First-principles data

* amorphous In-Ga oxide (In:Ga = 3:1), In atom (bonded to 7 O; 3.87 Å from the defect) at an O vacancy holding two H (charge 0; as two H on metals; the missing O was bonded to 1 In and 2 Ga; nearest metals Ga at 1.8 Å, In at 2.2 Å, Ga at 2.5 Å, Ga at 2.9 Å and Ga at 3.5 Å): r²SCAN (remark: not checked against measurements; a learned potential made the glass; with the core hole its sign may differ) initial-state indium 1s core-electron binding energy minus its mean value in the film without defects -0.32 eV, initial-state ΔBE(In 1s) vs. the same atom without the defect -0.08 eV
* a-InGaZnO (In:Ga:Zn = 10:1:1), In atom (bonded to 4 O; to 6 O without the defect; 2.49 Å from the defect) at interstitial H (charge -1; as a hydroxyl; nearest metals In at 2.4 Å, In at 2.5 Å, In at 2.6 Å, In at 2.7 Å and In at 2.9 Å): r²SCAN (remark: not checked against measurements; a learned potential made the glass; the structure isn't a minimum in HSE06; it may ionize in a larger cell; metals trap two of the electrons, and in HSE06 such forms are almost never as stable as charge +1; includes a lasting rearrangement of the glass; without the cell's charged background, about 0.2 eV higher per unit of positive charge; with the core hole its sign may differ) initial-state indium 1s core-electron binding energy minus its mean value in the film without defects 0.25 eV, initial-state ΔBE(In 1s) vs. the same atom without the defect 0.48 eV
* amorphous InGaZnO4 cooled from the melt at 270 K/ps, In atom (bonded to 4 O; to 5 O without the defect; 3.97 Å from the defect) at an O vacancy holding two H (charge +2; as one H on metal and a hydroxyl; the missing O was bonded to 2 Ga and 1 Zn; nearest metals Ga at 1.8 Å, Zn at 1.9 Å, Ga at 2.4 Å, In at 2.8 Å and Zn at 3.6 Å): r²SCAN (remark: not checked against measurements; a learned potential made the glass; includes a lasting rearrangement of the glass; without the cell's charged background, about 0.2 eV higher per unit of positive charge; with the core hole its sign may differ) initial-state indium 1s core-electron binding energy minus its mean value in the film without defects 0.72 eV, initial-state ΔBE(In 1s) vs. the same atom without the defect 0.28 eV
* amorphous In-Ga-Zn oxide (In:Ga:Zn = 1:1:2), In atom (neighbours O at 2.02, 2.06 and 2.06 Å; H at 1.79 Å; nearest metal Ga at 3.16 Å; 1.79 Å from the defect) at an O vacancy holding two H (charge 0; as two H on metals; the missing O was bonded to 1 In, 1 Ga and 2 Zn; nearest metals In at 1.9 Å, Zn at 2.4 Å, Zn at 2.4 Å, Ga at 2.7 Å and Zn at 3.4 Å): r²SCAN (remark: not checked against measurements; a learned potential made the glass; includes a lasting rearrangement of the glass; with the core hole its sign may differ) initial-state indium 1s core-electron binding energy minus its mean value in the film without defects 0.75 eV, initial-state ΔBE(In 1s) vs. the same atom without the defect 0.28 eV
* glassy In2O3, In atom (bonded to 6 O; 3.49 Å from the defect) at an O vacancy holding two H (charge 0; as two H on metals; the missing O was bonded to 4 In; nearest metals In at 2.0 Å, In at 2.2 Å, In at 2.3 Å, In at 2.6 Å and In at 3.7 Å): r²SCAN (remark: not checked against measurements; a learned potential made the glass; with the core hole its sign may differ) initial-state indium 1s core-electron binding energy minus its mean value in the film without defects -0.13 eV, initial-state ΔBE(In 1s) vs. the same atom without the defect 0.04 eV
* a-InGaZnO (In:Ga:Zn = 1:1:4), In atom (bonded to 5 O; 3.87 Å from the defect) at interstitial H (charge +1; as a hydroxyl; nearest metals Ga at 2.5 Å, Zn at 2.5 Å, Zn at 2.5 Å, Zn at 2.6 Å and Zn at 2.9 Å): r²SCAN (remark: not checked against measurements; a learned potential made the glass; without the cell's charged background, about 0.2 eV higher per unit of positive charge; with the core hole its sign may differ) initial-state indium 1s core-electron binding energy minus its mean value in the film without defects -0.39 eV, initial-state ΔBE(In 1s) vs. the same atom without the defect 0.03 eV
* a-InGaZnO (In:Ga:Zn = 5:1:6), In atom (bonded to 4 O; to 5 O without the defect; 3.34 Å from the defect) at an O vacancy (charge 0; the missing O was bonded to 3 In; nearest metals In at 1.3 Å, In at 2.2 Å, In at 3.0 Å, Zn at 3.3 Å and In at 3.3 Å): r²SCAN (remark: not checked against measurements; a learned potential made the glass; includes a lasting rearrangement of the glass; with the core hole its sign may differ) initial-state indium 1s core-electron binding energy minus its mean value in the film without defects 0.17 eV, initial-state ΔBE(In 1s) vs. the same atom without the defect 0.26 eV
* a-InGaZnO (In:Ga:Zn = 1:3:2), In atom (with a share of the trapped electrons; neighbours O at 2.06, 2.17, 2.24 and 2.43 Å; nearest metal Ga at 2.57 Å; 4.96 Å from the defect) at an O vacancy holding one H (charge -1; as H on metal; the missing O was bonded to 2 Ga and 1 Zn; nearest metals Zn at 1.9 Å, Ga at 2.0 Å, Ga at 2.7 Å, Ga at 3.2 Å and In at 3.4 Å): r²SCAN (remark: not checked against measurements; a learned potential made the glass; metals trap two of the electrons, and in HSE06 such forms are almost never as stable as charge +1; without the cell's charged background, about 0.2 eV higher per unit of positive charge; with the core hole its sign may differ) initial-state indium 1s core-electron binding energy minus its mean value in the film without defects -0.02 eV, initial-state ΔBE(In 1s) vs. the same atom without the defect -0.42 eV
* a-InGaZnO (In:Ga:Zn = 5:1:3), In atom (bonded to 5 O; 3.80 Å from the defect) at interstitial H (charge -1; as H on metal; nearest metals In at 2.0 Å, In at 2.1 Å, In at 2.3 Å, Zn at 2.8 Å and Ga at 3.4 Å): r²SCAN (remark: not checked against measurements; a learned potential made the glass; usually not the lowest form at this charge; without the cell's charged background, about 0.2 eV higher per unit of positive charge; with the core hole its sign may differ) initial-state indium 1s core-electron binding energy minus its mean value in the film without defects -0.02 eV, initial-state ΔBE(In 1s) vs. the same atom without the defect 0.05 eV
* amorphous In-Ga mixed oxide with a molar In-to-Ga ratio of 1:1, In atom (bonded to 7 O; to 6 O without the defect; 3.15 Å from the defect) at an O vacancy holding one H (charge +1; as H on metal; the missing O was bonded to 2 In and 2 Ga; nearest metals In at 2.2 Å, Ga at 2.4 Å, Ga at 2.4 Å, In at 2.8 Å and Ga at 3.4 Å): r²SCAN (remark: not checked against measurements; a learned potential made the glass; without the cell's charged background, about 0.2 eV higher per unit of positive charge; with the core hole its sign may differ) initial-state indium 1s core-electron binding energy minus its mean value in the film without defects 0.38 eV, initial-state ΔBE(In 1s) vs. the same atom without the defect 0.16 eV
* amorphous In-Zn oxide (In:Zn = 1:1), In atom (bonded to 5 O; to 4 O without the defect; 3.97 Å from the defect) at an O vacancy holding one H (charge +1; as H on metal; the missing O was bonded to 2 In and 1 Zn; nearest metals In at 2.0 Å, Zn at 2.1 Å, In at 2.2 Å, In at 3.1 Å and Zn at 3.7 Å): r²SCAN (remark: not checked against measurements; a learned potential made the glass; without the cell's charged background, about 0.2 eV higher per unit of positive charge; with the core hole its sign may differ) initial-state indium 1s core-electron binding energy minus its mean value in the film without defects 0.32 eV, initial-state ΔBE(In 1s) vs. the same atom without the defect -0.01 eV
* amorphous In-Ga-Zn oxide (In:Ga:Zn = 3:1:2), In atom (bonded to 5 O; to 6 O without the defect; 2.47 Å from the defect) at an O vacancy holding two H (charge +2; as one H on metal and a hydroxyl; the missing O was bonded to 4 In; nearest metals In at 2.0 Å, In at 2.2 Å, In at 2.3 Å, In at 2.5 Å and Ga at 3.5 Å): r²SCAN (remark: not checked against measurements; a learned potential made the glass; includes a lasting rearrangement of the glass; without the cell's charged background, about 0.2 eV higher per unit of positive charge; with the core hole its sign may differ) initial-state indium 1s core-electron binding energy minus its mean value in the film without defects 0.61 eV, initial-state ΔBE(In 1s) vs. the same atom without the defect 0.40 eV